First-principles data

When a nearest-neighbor F_O–Y_Hf pair in monoclinic hafnium oxide [P2₁/c] (charge +1, spin 1/2, on the O site with 3 Hf at a mean 2.08 Å, about C1 symmetry, nucleus: F with 2 Hf at 2.11 to 2.26 Å and 1 Y at 2.23 Å, part of the defect, 2.82 Å from the atom with the most spin) is calculated with PBEsol on HSE06 geometries, the integrated spin magnetization in the atom's Voronoi volume is 0.002 electrons.
We ran DD-PBE0 on HSE06 geometries on a nearest-neighbor Ge_Si–S_Si pair in diamond cubic silicon (charge +1, spin 1/2, about C3v symmetry, nucleus: Si with 4 Si at 2.35 to 2.36 Å, 3.65 Å from the atom with the most spin, mean of 3 alike) and found that its integrated spin magnetization in the atom's Voronoi volume is 0.022 electrons.
We ran HSE on C on Si's site next to Ti on Si's site in 4H-SiC [P63mc] (4H polytype, charge -1, spin 1/2, on the quasi-cubic site of Si and the quasi-cubic site of Si, about C1 symmetry, nucleus: Si with 4 C at 1.83 to 1.90 Å, 3.16 Å from the atom with the most spin) and found that its integrated spin magnetization in the atom's Voronoi volume is 0.011 electrons, its net s-electron spin within the atom's projector augmented-wave sphere is 0.004 electrons and its p-orbital spin population in the atom's PAW sphere is 0.006 electrons.